| crystal | symmetry | theory | elastic shear modulus [GPa] | E [GPa] | transverse contraction ratio | D_calc [g/cm3] | incompressibility K [GPa] | universal anisotropy factor A_U |
|---|---|---|---|---|---|---|---|---|
| Sb4(P2Se6)3 | P21/c | r²SCAN+rVV10 | 13.1 | 32.8 | 0.25 | 4.64 | 21.3 | 0.44 |